Simulation summary

| compound | space group | method | result |
|---|---|---|---|
| cubic CaSe3Si | Pm-3m, #221 | GGA-PBEsol | Poisson's ratio (Hill) 0.311; longitudinal acoustic velocity (polycrystalline average) 4.726 km/s; polycrystalline transverse sound velocity 2.477 km/s; Debye temperature from elastic wave velocities 290.8 K |
| HfZrMoN2 | Cm | SOGGA | formation energy per atom -1.4 eV per atom |